## interstitial carbon near the interface between amorphous Al2O3 and the underlying amorphous InGaZn4O7, 3.5 Å into the amorphous InGaZn4O7 from interface 2, bonded to 3 O at charge +4, bonded to 1 In + 2 O at charge +2
r²SCAN results
remark: one site in one model; one charge is only metastable; the glass itself may hold the carrier; includes a wider rearrangement of the stack; the same calculation in HSE06 missed its lab check
trap energy ET − EV for the +3/+2 transition, with respect to the a-InGaZn4O7 valence band: -0.18 eV

## interstitial oxygen near the interface between amorphous HfO2 and the underlying amorphous InGaZn4O7, within amorphous InGaZn4O7, 0.5 Å off interface 1, attached to 2 O in charge state q = +2, to 2 Hf and 1 Zn in charge state q = -2
HISS results
remark: one site in one model; a metastable level in HSE06; the defect moves or rebonds away from this site; the same calculation in HSE06 missed its lab check
trap energy ET − EV for the 0/-1 transition, with respect to the a-InGaZn4O7 valence band: 2.88 eV